Calculated properties

monoclinic PdNiCo2 (space group P21/m), on the lattice of Co2NiCu by HSE06 (remark: doubtful: the cell isn't fully relaxed) -> magnetic moment per atom 1.33 μB/atom
rock-salt TaC (space group Fm-3m), -2.4% biaxial strain in the (111) plane by r2SCAN -> cell parameter a 4.416 Å, ρ 14.90 g/cm3, average nearest-neighbor distance ⟨dNN⟩ 2.208 Å, smallest first-neighbour distance of tantalum 2.208 Å, longest center-to-vertex distance in the Ta coordination polyhedron 2.208 Å, strain perpendicular to the (111) plane 1.682 %; vs expt.: unstrained TaC (Fm-3m): density 14.48 g/cm³ (theoretical (fully dense)); unstrained TaC (NaCl type (B1), Fm-3m): a = 4.446 Å
monoclinic Ga2MgSe2S2 (space group C2), on the lattice of MgAl2Se2S2 by DD-r2SCANH -> calculated direct band gap 3.109 eV
tetragonal AlCuSiTe4 (space group I-4) by M06-HF -> calculated band gap 6.20 eV
monoclinic Bi3La4Te (space group P2/c) by r2SCAN+rVV10 -> volume 35.7 Å³ per atom
monoclinic HgCu2GeSeTe3 (space group Cm), -2.4% biaxial strain in the (001) plane by r2SCAN -> longest center-to-vertex distance in the Hg coordination polyhedron 2.815 Å, strain perpendicular to the (001) plane 3.033 %
monoclinic ordered In0.5Al1.5S0.5Te2.5 (space group Cm) by r2SCAN+rVV10 -> volume 30.1 Å³ per atom
orthorhombic Au5PtPdFe (space group Pmm2) by r2SCAN (remark: not the ground state) -> volume 16.4 Å³ per atom